Q: What does SevenNet-l3i5 (machine-learned potential) give for Y2Re2AlSb (Amm2)?
A: The lowest zone-centre optic mode frequency (negative when imaginary) is 63.47 cm^-1.

Q: What does GGA-PBE give for a 2D slab of GaTe?
A: The lowest zone-centre optic mode frequency (negative when imaginary) is 43.28 cm^-1.

Q: What does MACE-MPA-0 (machine-learned potential) give for wurtzite CuH?
A: The lowest zone-centre optic mode frequency (negative when imaginary) is 89.55 cm^-1.

Task: estimate the GGA-PBE result for tausonite (SrTiO3) (-1% (111) biaxial strain).
Answer: lowest zone-centre optic mode frequency (negative when imaginary) -118.1 cm^-1, average ε∞ 6.329, directionally averaged long-wavelength refractive index 2.516 and birefringence n∥ − n⊥ relative to the optic axis 0.012
In experiments on unstrained SrTiO3 (Pm-3m), the electronic permittivity is 6.1 (from refractive index squared) and the refractive index is 2.41 (visible light). In experiments on unstrained SrTiO3 (phase not stated), the size of the birefringence is 0.0024 (single crystal, fully 18O-substituted, approximate low-temperature maximum, under 1.40 kV/cm along [110], rotating analyzer).

Q: What does DFT-LDA give for TaPt3 (Pm-3m)?
A: The lowest zone-centre optic mode frequency (negative when imaginary) is 106.3 cm^-1.

Q: What does GGA-PBEsol give for ordered W0.5Mo0.5GeSi (P4/mmm, No. 123)?
A: The lowest zone-centre optic mode frequency (negative when imaginary) is 136.3 cm^-1.

Task: estimate the DFT-LDA result for SnSiO4 (Cmmm).
Answer: lowest zone-centre optic mode frequency (negative when imaginary) 134.8 cm^-1

Q: What does GGA-PBEsol give for K2PtH4 (I4/mmm) (-1.6% uniaxial strain along [100])?
A: The lowest zone-centre optic mode frequency (negative when imaginary) is 93.92 cm^-1.

Task: estimate the rev-vdW-DF2 result for Ir3In (Pm-3m, No. 221).
Answer: lowest zone-centre optic mode frequency (negative when imaginary) 87.18 cm^-1

Q: What does GFN1-xTB (tight binding) give for B20 CoSi (P213, No. 198)?
A: The lowest zone-centre optic mode frequency (negative when imaginary) is 164.9 cm^-1.

Task: estimate the PBE+D3(BJ) result for HfPt2S6 (C2/m, No. 12).
Answer: lowest zone-centre optic mode frequency (negative when imaginary) -31.33 cm^-1

Q: What does PET-OMat-S+D3(BJ) (machine-learned potential) give for stannite Cu2CdSnS4?
A: The lowest zone-centre optic mode frequency (negative when imaginary) is 51.76 cm^-1.

Q: What does r²SCAN give for ordered Hf0.5Ti0.5B2 (P6/mmm, No. 191) (+3.6% [0001] uniaxial strain)?
A: The lowest zone-centre optic mode frequency (negative when imaginary) is 208.2 cm^-1.

Task: estimate the SevenNet-0 (machine-learned potential) result for NbP (P-6m2) (on the lattice of MoP).
Answer: lowest zone-centre optic mode frequency (negative when imaginary) 337.2 cm^-1

Q: What does MACE-MPA-0 (machine-learned potential) give for hexagonal close-packed Ti (-0.5% (0001) biaxial strain)?
A: The lowest zone-centre optic mode frequency (negative when imaginary) is 112.5 cm^-1.

Task: estimate the GGA-PBEsol result for GaN (under biaxial strain of +3% in the (0001) plane, other dimensions fixed).
Answer: lowest zone-centre optic mode frequency (negative when imaginary) 139.1 cm^-1, average ε∞ 6.239 and directionally averaged long-wavelength refractive index 2.498
When unstrained GaN (P63mc) is measured, the refractive index is 2.33. When unstrained GaN (wurtzite, P63mc) is measured, the electronic permittivity is 5.35 (high-frequency).